{"formula": "wurtzite GaN", "sg": "P63mc", "case": "Li on Ga's site next to interstitial Be, net spin 1 μB at charge +1 and 0 μB at charge 0", "xc": "HSE06 + one-dimensional multiphonon theory", "remark": "it has rearranged away from the named sites; the same atoms are lower as another defect; such values missed their lab check badly, and real capture can be far faster", "σp(T = 150 K) for direct multiphonon capture of a hole at a defect of charge 0 [cm²]": 1e-14}
{"formula": "4H-silicon carbide", "case": "silicon-on-carbon antisite defect paired with aluminum at the silicon position, on the quasi-cubic site of C and the quasi-cubic site of Si, net spin 1 μB at charge 0 and 0 μB at charge -1", "xc": "HSE06 + one-dimensional multiphonon theory", "remark": "the pair isn't bound at some charges; other routes probably dominate; such values missed their lab check badly, and real capture can be far faster", "σp(T = 150 K) for direct multiphonon capture of a hole at a defect of charge -1 [cm²]": 1.9e-20, "σp(T = 450 K) for direct multiphonon capture of a hole at a defect of charge -1 [cm²]": 2.6e-20, "direct multiphonon hole capture coefficient at 300 K for the defect in charge state -1 [cm³/s]": 1.5e-13, "Ea of the hole-capture cross-section σp(T) around 300 K (initial charge state q = -1) [eV]": 0.01}
{"formula": "rutile stannic oxide", "case": "carbon at the oxygen position, M_tot = 0 μ_B at q = 0, M_tot = 1 μ_B at q = -1", "xc": "HSE06 + one-dimensional multiphonon theory", "remark": "one charge is never the lowest (negative U); a lower electronic state was found; other routes probably dominate; such values missed their lab check badly, and real capture can be far faster", "σp(T = 150 K) for direct multiphonon capture of a hole at a defect of charge -1 [cm²]": 5.3e-19, "σp(T = 450 K) for direct multiphonon capture of a hole at a defect of charge -1 [cm²]": 5.9e-18, "direct multiphonon hole capture coefficient at 300 K for the defect in charge state -1 [cm³/s]": 1.4e-11, "Ea of the hole-capture cross-section σp(T) around 300 K (initial charge state q = -1) [eV]": 0.07}